SiO2 on Si(111) (model 2), Si atom (bonded to 3 O at 1.62 to 1.64 Å and 1 Si at 2.31 Å; 1.3 Å into the amorphous SiO2 from the interface) in a stack
functional: PBEsol ΔSCF on HSE06 geometries
remark: atoms' shifts narrowly missed their lab check; one small model of the interface; the frozen core made Si's shifts 12% too large in test molecules; includes this model's interface dipole
Si 2p binding energy shift relative to the average inside the Si layer: 2.58 eV
Si 2p BE shift due to initial-state effects, relative to the average BE inside the Si: 1.29 eV
Si 2p final-state shift vs. the mean BE inside the Si layer: 1.29 eV